First-principles data

- bare Cu(111), B atom (in BH2; bonded to 2 H, and to 3 Cu of the surface) of the adsorbed product of the step BH3 → BH2* + H*, coverage 1.14 per nm²: r2SCAN+rVV10 (remark: the product may have lower forms) length of the shortest boron–hydrogen bond 1.19 Å, largest bond length d(B–H) 1.27 Å, min. B-Cu bond length (to surface) 2.01 Å, maximum bond length r_max(B–Cu_surf) 2.12 Å, vertical distance above the highest heavy atom of the adsorbate-free surface 1.5 Å